Calculated properties

(1̄11)-oriented monoclinic HfO₂ after surface hydroxylation (2.3 × 10¹⁴ terminal and 2.3 × 10¹⁴ bridging OH groups/cm²), Hf atom (bonded to 4 Br, and to 2 O of the surface) of intact adsorbed HfBr4, coverage 0.76 per nm² | HSE06 ΔSCF on r²SCAN+rVV10 geometries (remark: not checked against measurements; at best metastable, as a reacted form is lower; a bond of the surface opens; less sure for a transition metal in a compound) | Hf 4f7/2 core-level shift with respect to Hf bound to 4 Br atoms in gaseous HfBr₄ -1.75 eV